Task: estimate the r2SCAN+rVV10 result for polar orthorhombic (Pca21) Hf0.5Zr0.5O2 with Ga on 6.25% of the cation sites and Ta on 6.25% of the cation sites (cell and ions relaxed to zero stress, single Hf14Zr14Ga2Ta2O64 SQS cell, single-domain state, 1 along the long axis, 3 along P measured from the fluorite phase) (remark: not checked against measurements).
Answer: piezoelectric coefficient d33 -2.2 pm/V, piezoelectric coefficient d31 -5.3 pm/V, piezoelectric coefficient d32 -2.3 pm/V, piezoelectric coefficient d15 -4.3 pm/V, piezoelectric coefficient d24 9.1 pm/V and thin-film piezoelectric coefficient d33,f along c, substrate-clamped -4.30 pm/V

Q: What does r2SCAN+rVV10 give for Hf0.5Zr0.5O2 (polar orthorhombic Pca2₁) doped with Fe on 6.25% of the cation sublattice and charge-balanced by vacancies on 1.56% of O sites (cell and ions relaxed to zero stress, single Hf15Zr15Fe2O63 SQS cell, single-domain state, 1 along the long axis, 3 along P measured from the fluorite phase) (remark: not checked against measurements)?
A: The piezoelectric coefficient d33 is -2.6 pm/V, the piezoelectric coefficient d31 is -5.0 pm/V, the piezoelectric coefficient d32 is -2.8 pm/V, the piezoelectric coefficient d15 is -4.3 pm/V, the piezoelectric coefficient d24 is 7.8 pm/V and the thin-film piezoelectric coefficient d33,f along c, substrate-clamped is -4.70 pm/V.

Task: estimate the r2SCAN+rVV10 result for wurtzite AlN with Zn on 8.33% of the cation sites and Hf on 8.33% of the cation sites (stress-free, one quasi-random Al40Zn4Hf4N48 cell, single domain) (remark: this method missed its lab check).
Answer: piezoelectric coefficient d33 7.6 pm/V, piezoelectric coefficient d31 -3.1 pm/V, piezoelectric coefficient d15 -2.9 pm/V and thin-film piezoelectric coefficient d33,f along c, substrate-clamped 5.43 pm/V

Q: What does DFT-r2SCAN give for polar orthorhombic (Pca21) HfO2 with Eu on 12.5% of the cation sites and compensating vacancies on 3.12% of the O sites (stress-free, one quasi-random Hf28Eu4O62 cell, single domain, axis 1 the long one and 3 along the polarization as counted from fluorite) (remark: not checked against measurements)?
A: The piezoelectric coefficient d33 is -1.0 pm/V, the piezoelectric coefficient d31 is -0.7 pm/V, the piezoelectric coefficient d32 is -2.4 pm/V, the piezoelectric coefficient d15 is 1.0 pm/V, the piezoelectric coefficient d24 is 7.9 pm/V and the thin-film piezoelectric coefficient d33,f along c, substrate-clamped is -2.05 pm/V.

Task: estimate the DFT-PBEsol result for Lu-doped wurtzite GaN with Lu on 25% of cation sites (zero pressure, one Ga36Lu12N48 SQS, single-domain state) (remark: the same calculation in r2SCAN+rVV10 missed its lab check).
Answer: piezoelectric coefficient d33 9.9 pm/V, piezoelectric coefficient d31 -4.2 pm/V, piezoelectric coefficient d15 -3.9 pm/V and thin-film piezoelectric coefficient d33,f along c, substrate-clamped 6.04 pm/V

Q: What does DFT-PBEsol give for the polar Pca2₁ phase of HfO2 with 6.25 cat.% Al and F on 3.12% of anion sites (cell and ions relaxed to zero stress, single Hf30Al2O62F2 SQS cell, single-domain state, 1 along the long axis, 3 along P measured from the fluorite phase) (remark: not checked against measurements)?
A: The piezoelectric coefficient d33 is -3.0 pm/V, the piezoelectric coefficient d31 is -6.1 pm/V, the piezoelectric coefficient d32 is 0.0 pm/V, the piezoelectric coefficient d15 is -15.5 pm/V, the piezoelectric coefficient d24 is 9.8 pm/V and the thin-film piezoelectric coefficient d33,f along c, substrate-clamped is -4.50 pm/V.

Q: What does DFT-r2SCAN give for polar orthorhombic (Pca21) HfO2 with Al on 3.12% of the cation sites and Nb on 3.12% of the cation sites (cell and ions relaxed to zero stress, single Hf30AlNbO64 SQS cell, single-domain state, 1 along the long axis, 3 along P measured from the fluorite phase) (remark: not checked against measurements)?
A: The piezoelectric coefficient d33 is -1.6 pm/V, the piezoelectric coefficient d31 is -5.7 pm/V, the piezoelectric coefficient d32 is -1.7 pm/V, the piezoelectric coefficient d15 is -4.8 pm/V, the piezoelectric coefficient d24 is 7.3 pm/V and the thin-film piezoelectric coefficient d33,f along c, substrate-clamped is -3.47 pm/V.

Task: estimate the DFT-r2SCAN result for GaN (wurtzite), Mg content 33.3% and Nb content 16.7% of cation sites (zero pressure, one Ga24Mg16Nb8N48 SQS, single-domain state) (remark: the same calculation in r2SCAN+rVV10 missed its lab check).
Answer: piezoelectric coefficient d33 11.9 pm/V, piezoelectric coefficient d31 -4.1 pm/V, piezoelectric coefficient d15 -2.4 pm/V and thin-film piezoelectric coefficient d33,f along c, substrate-clamped 8.05 pm/V

Task: estimate the DFT-r2SCAN result for wurtzite-structure AlN alloyed with In at 8.33% cation-site occupancy, In atoms filling entire columns along c (single-domain configuration, supercell of Al44In4N48, σ_ij = 0 for all components) (remark: the same calculation in r2SCAN+rVV10 missed its lab check).
Answer: piezoelectric coefficient d33 4.9 pm/V, piezoelectric coefficient d31 -2.1 pm/V, piezoelectric coefficient d15 -2.8 pm/V and thin-film piezoelectric coefficient d33,f along c, substrate-clamped 3.71 pm/V

Q: What does DFT-r2SCAN give for Gd-doped wurtzite Ga0.75Sc0.25N with Gd on 16.7% of cation sites (zero pressure, one Ga28Sc12Gd8N48 SQS, single-domain state) (remark: the same calculation in r2SCAN+rVV10 missed its lab check)?
A: The piezoelectric coefficient d33 is 19.3 pm/V, the piezoelectric coefficient d31 is -7.6 pm/V, the piezoelectric coefficient d15 is -3.9 pm/V and the thin-film piezoelectric coefficient d33,f along c, substrate-clamped is 10.21 pm/V.

Task: estimate the DFT-PBEsol result for polar orthorhombic (Pca21) Hf0.5Zr0.5O2 with Pb on 6.25% of the cation sites and compensating vacancies on 3.12% of the O sites (stress-free, one quasi-random Hf15Zr15Pb2O62 cell, single domain, axis 1 the long one and 3 along the polarization as counted from fluorite) (remark: not checked against measurements).
Answer: piezoelectric coefficient d33 -2.0 pm/V, piezoelectric coefficient d31 -2.7 pm/V, piezoelectric coefficient d32 -3.5 pm/V, piezoelectric coefficient d15 -2.8 pm/V, piezoelectric coefficient d24 8.1 pm/V and thin-film piezoelectric coefficient d33,f along c, substrate-clamped -3.97 pm/V

Q: What does DFT (LDA) give for wurtzite AlN with Zn on 12.5% of the cation sites and Sn on 12.5% of the cation sites (stress-free, one quasi-random Al36Zn6Sn6N48 cell, single domain) (remark: the same calculation in r2SCAN+rVV10 missed its lab check)?
A: The piezoelectric coefficient d33 is 6.4 pm/V, the piezoelectric coefficient d31 is -2.8 pm/V, the piezoelectric coefficient d15 is -4.4 pm/V and the thin-film piezoelectric coefficient d33,f along c, substrate-clamped is 4.60 pm/V.

Task: estimate the DFT-HSE06 result for B-doped wurtzite Ga0.75Sc0.25N with B on 16.7% of cation sites (zero pressure, one Ga28Sc12B8N48 SQS, single-domain state) (remark: the same calculation in r2SCAN+rVV10 missed its lab check).
Answer: piezoelectric coefficient d33 8.9 pm/V, piezoelectric coefficient d31 -3.7 pm/V, piezoelectric coefficient d15 -2.3 pm/V and thin-film piezoelectric coefficient d33,f along c, substrate-clamped 5.54 pm/V

Task: estimate the r2SCAN+rVV10 result for Te-doped polar orthorhombic ZrO2 (Pca2₁) with Te on 6.25% of cation sites (cell and ions relaxed to zero stress, single Zr30Te2O64 SQS cell, single-domain state, 1 along the long axis, 3 along P measured from the fluorite phase) (remark: not checked against measurements).
Answer: piezoelectric coefficient d33 -1.5 pm/V, piezoelectric coefficient d31 -3.0 pm/V, piezoelectric coefficient d32 -2.4 pm/V, piezoelectric coefficient d15 -2.9 pm/V, piezoelectric coefficient d24 8.4 pm/V and thin-film piezoelectric coefficient d33,f along c, substrate-clamped -3.27 pm/V

Q: What does DFT-r2SCAN give for Sc-doped wurtzite AlN with Sc on 37.5% of cation sites (zero pressure, one Al30Sc18N48 SQS, single-domain state)?
A: The piezoelectric coefficient d33 is 24.8 pm/V, the piezoelectric coefficient d31 is -9.0 pm/V, the piezoelectric coefficient d15 is -2.3 pm/V and the thin-film piezoelectric coefficient d33,f along c, substrate-clamped is 12.53 pm/V.

Task: estimate the r2SCAN+rVV10 result for Ge-substituted wurtzite AlN (cation-site fraction 6.25%) with compensating cation vacancies (cation-site fraction 2.08%) (zero pressure, one Al44Ge3N48 SQS, single-domain state) (remark: this method missed its lab check).
Answer: piezoelectric coefficient d33 5.6 pm/V, piezoelectric coefficient d31 -2.3 pm/V, piezoelectric coefficient d15 -2.7 pm/V and thin-film piezoelectric coefficient d33,f along c, substrate-clamped 4.25 pm/V

Task: estimate the r2SCAN+rVV10 result for Hf0.5Zr0.5O2 (polar orthorhombic Pca2₁) doped with Fe on 12.5% of the cation sublattice and charge-balanced by vacancies on 3.12% of O sites (cell and ions relaxed to zero stress, single Hf14Zr14Fe4O62 SQS cell, single-domain state, 1 along the long axis, 3 along P measured from the fluorite phase) (remark: not checked against measurements).
Answer: piezoelectric coefficient d33 -2.1 pm/V, piezoelectric coefficient d31 -4.0 pm/V, piezoelectric coefficient d32 -2.4 pm/V, piezoelectric coefficient d15 -3.2 pm/V, piezoelectric coefficient d24 5.7 pm/V and thin-film piezoelectric coefficient d33,f along c, substrate-clamped -3.80 pm/V

Task: estimate the r2SCAN+rVV10 result for wurtzite AlN with Be on 2.08% of the cation sites and O on 2.08% of the anion sites (stress-free, one quasi-random Al47BeN47O cell, single domain) (remark: this method missed its lab check).
Answer: piezoelectric coefficient d33 5.1 pm/V, piezoelectric coefficient d31 -2.1 pm/V, piezoelectric coefficient d15 -2.5 pm/V and thin-film piezoelectric coefficient d33,f along c, substrate-clamped 3.98 pm/V

Q: What does DFT-HSE06 give for wurtzite Zn0.67Mg0.33O with Li on 4.17% of the cation sites and compensating vacancies on 2.08% of the O sites (stress-free, one quasi-random Zn30Mg16Li2O47 cell, single domain) (remark: the same calculation in r2SCAN+rVV10 missed its lab check)?
A: The piezoelectric coefficient d33 is 14.0 pm/V, the piezoelectric coefficient d31 is -6.2 pm/V, the piezoelectric coefficient d15 is -8.9 pm/V and the thin-film piezoelectric coefficient d33,f along c, substrate-clamped is 7.56 pm/V.

Task: estimate the r2SCAN+rVV10 result for Ge-doped polar orthorhombic ZrO2 (Pca2₁) with Ge on 9.38% of cation sites (cell and ions relaxed to zero stress, single Zr29Ge3O64 SQS cell, single-domain state, 1 along the long axis, 3 along P measured from the fluorite phase) (remark: not checked against measurements; the polar phase is strongly distorted; uncertain, as one strain is very soft).
Answer: piezoelectric coefficient d33 -4.2 pm/V, piezoelectric coefficient d31 -3.8 pm/V, piezoelectric coefficient d32 -4.3 pm/V, piezoelectric coefficient d15 -11.7 pm/V and piezoelectric coefficient d24 25.1 pm/V

Q: What does r2SCAN+rVV10 give for w-GaN:(Zn,O) with Zn substituting 2.08% of cations and O substituting 2.08% of anions (zero pressure, one Ga47ZnN47O SQS, single-domain state) (remark: this method missed its lab check)?
A: The piezoelectric coefficient d33 is 2.7 pm/V, the piezoelectric coefficient d31 is -1.4 pm/V, the piezoelectric coefficient d15 is -3.3 pm/V and the thin-film piezoelectric coefficient d33,f along c, substrate-clamped is 2.01 pm/V.

Task: estimate the r2SCAN+rVV10 result for polar orthorhombic (Pca21) ZrO2 with Sr on 6.25% of the cation sites and compensating vacancies on 3.12% of the O sites, with the dopants filling adjacent cation planes in turn, normal to the polar phase's c axis (stress-free, Zr30Sr2O62 cell, single domain, axis 1 the long one and 3 along the polarization as counted from fluorite) (remark: not checked against measurements; functionals disagree widely).
Answer: piezoelectric coefficient d33 -1.6 pm/V and thin-film piezoelectric coefficient d33,f along c, substrate-clamped -3.71 pm/V

Q: What does DFT-r2SCAN give for GaN (wurtzite), Be content 16.7% and Si content 16.7% of cation sites (zero pressure, one Ga32Be8Si8N48 SQS, single-domain state) (remark: the same calculation in r2SCAN+rVV10 missed its lab check)?
A: The piezoelectric coefficient d33 is 1.7 pm/V, the piezoelectric coefficient d31 is -0.8 pm/V, the piezoelectric coefficient d15 is -1.4 pm/V and the thin-film piezoelectric coefficient d33,f along c, substrate-clamped is 1.38 pm/V.

Task: estimate the DFT-r2SCAN result for Mg-doped wurtzite ZnO with Mg on 33.3% of cation sites (zero pressure, one Zn32Mg16O48 SQS, single-domain state) (remark: the same calculation in r2SCAN+rVV10 missed its lab check).
Answer: piezoelectric coefficient d33 13.9 pm/V, piezoelectric coefficient d31 -6.4 pm/V, piezoelectric coefficient d15 -10.6 pm/V and thin-film piezoelectric coefficient d33,f along c, substrate-clamped 7.04 pm/V